Computed values

compound; symmetry; system; method; remark; result
amorphous multicomponent oxide with In, Ga and Zn cations in a mole ratio of 1:3:2; -; "H atom (neighbours Zn at 1.62 Å (which has 3 O), Ga at 1.84 Å (3 O); nearest O at 2.48 and 2.67 Å) at an O vacancy holding one H (charge -1; as H on metal; the missing O was bonded to 2 Ga and 1 Zn; nearest metals Ga at 1.5 Å, Ga at 1.7 Å, Zn at 2.3 Å, Ga at 3.2 Å and Ga at 3.3 Å)"; r2SCAN meta-GGA; "such values missed their lab check, which had only other elements; a learned potential made the glass; metals trap two of the electrons, and in HSE06 such forms are almost never as stable as charge +1"; "²H NMR quadrupolar coupling parameter C_Q 0.070 MHz; electric-field-gradient (EFG) asymmetry η 0.21"
SiO2(101) (α-cristobalite, 4.9 NH2/nm²); -; "band of the Hf-N stretch of N bonded to two C and Hf (mixed with the rock of NH2 bonded to Hf and Si; the lower in wavenumber of 2 such; one mode per cell) at the reacting site after the step N-H* + Hf(NEtMe)4 → N-Hf(NEtMe)3* + HNEtMe, 1.6 nm² surface cell"; rev-vdW-DF2; "such values missed their lab check in r2SCAN+rVV10; one of several forms of this termination; the product may have lower forms; less sure, as it couples to atoms that were held"; harmonic normal-mode frequency 511 cm^-1
aqueous reaction with reactants H2O2 and Si(OSiH3)4 and products Si(OOH)(OSiH3)3 and SiH3(OH); -; un-ionized molecules at 1 M in pure water, without explicit solvation; PBE0-D3(BJ)/SMD//B3LYP-D4; checked against only a few measurements; ΔrG(25 °C) 35.9 kJ/mol
reactant complex of the gas-phase abstraction Cu(Me-amd) + CH3 → Cu(CH3NC(CH2)NCH3) + CH4; -; "doublet; Me-amd: N,N'-dimethylacetamidinate"; r²SCAN-D4//ωB97X-D3(BJ); not checked against measurements; enthalpy change from the free reactants at 298 K -161.1 kJ/mol
gadolinium-doped ZrO2, antipolar orthorhombic phase (Pbca), 12.5% of cation sites doped, 3.12% of oxygen sites vacant as compensation; -; +2% biaxial strain relative to the polar phase's (001) plane, lowest-energy orientation for this phase, one Zr28Gd4O62 SQS cell; r2SCAN meta-GGA; "not checked against measurements; a more distorted form of the stress-free polar phase is lower"; total energy relative to the ferroelectric orthorhombic (Pca2_1) film -22.2 meV per formula unit
gaseous BMeCl2; -; name: dichloro(methyl)borane; binary-encounter-Bethe (BEB) theory on G0W0 levels//ωB97X-D3(BJ); not checked against measurements; "electron-impact total ionization cross section (TICS) at 100 eV 11.1 Å²; electron-impact total ionization cross section (TICS) at 200 eV 8.59 Å²; electron-impact total ionization cross section (TICS) at 500 eV 4.93 Å²; electron-impact total ionization cross section (TICS) at 1000 eV 2.96 Å²"
gallium dangling bond back-bonded to three nitrogen atoms near the interface of SiO2 on polar Al0.25Ga0.75N faces; -; 0.6 Å into the Al0.25Ga0.75N from interface 1, the metal face, (0001), of Al0.25Ga0.75N against SiO2, total charge 0, reaction: among the atoms of Ga-Cl + H2O, a step that breaks Al-Cl and forms Al-O; r²SCAN + transition-state theory with a kT/h prefactor; "one path at one site in one model; a more direct path may be much lower; may include a change elsewhere in the stack; the reactants have a lower arrangement; not checked against measurements"; "lg kf at 125 °C, kf in s⁻¹ 8.1; lg kf at 400 °C, kf in s⁻¹ 10.3"
amorphous ternary oxide containing gallium and zinc in a mole ratio of 5 to 1; -; O atom (bonded to 2 Ga and 1 Zn at 1.83 to 1.99 Å), pristine structure from quench run 6; r²SCAN with semicore states; "such values missed their lab check; a learned potential made the glass"; ¹⁷O quadrupolar coupling constant C_Q 4.97 MHz
Hf0.5Zr0.5O2/SiO2 gate stack on Si(001); -; "Zr atom (bonded to 6 O at 2.03 to 2.28 Å and 1 H at 2.05 Å; bonded to the added H; 5.0 Å into the amorphous Hf0.5Zr0.5O2 from the SiO2/Hf0.5Zr0.5O2 interface nearest the channel's upper face) at interstitial H (charge -1; 4.7 Å into the amorphous Hf0.5Zr0.5O2 from the SiO2/Hf0.5Zr0.5O2 interface nearest the channel's lower face) in a stack"; r²SCAN ΔSCF on HSE06 geometries; "atoms' shifts narrowly missed their lab check; one small model of the interface; a final state kept from drawing electrons into an empty level"; Zr 3d core-level shift with respect to the mean binding energy in the interior of a-Hf0.5Zr0.5O2 without the defect -0.40 eV
monoclinic ZrO2; P21/c; C on O's site next to F on O's site, charge 0, spin 1/2, on the O site with 4 Zr at a mean 2.21 Å and the O site with 3 Zr at a mean 2.09 Å, about C1 symmetry; DD-PBE0 on HSE06 geometries; this charge is never the stable one; "total net spin on carbon atoms 0.68 electrons; total net spin on fluorine atoms 0.00 electrons; total net spin on oxygen atoms 0.18 electrons; total net spin on zirconium atoms 0.14 electrons"
AlRu; Pm-3m, no. 221; V_Ru–I complex, 7 Ru and 7 Al around I, one Al hop giving V_Al + Al_Ru, vacancy E_f included, relative to I in I2(g) and removed Ru in its elemental phase; PBEsol on rescaled r²SCAN geometries; not checked against measurements; "solution energy without ZPE correction 3.33 eV; dissolution energy with r2SCAN zero-point correction 3.36 eV"
interstitial C near the interface of Al2O3 on 4H-SiC(0001); -; 0.6 Å into the amorphous Al2O3 from interface 2, the C face, (000-1), of 4H-SiC against Al2O3, bonded to 1 C + 1 O at charge +2, bonded to 1 Al + 1 C + 1 O at charge -4; r2SCAN meta-GGA; "one site in one model; a metastable level in HSE06; the same calculation in HSE06 missed its lab check"; Fermi level above the 4H-SiC VBM at which charge states +2 and +1 have equal formation energy 0.34 eV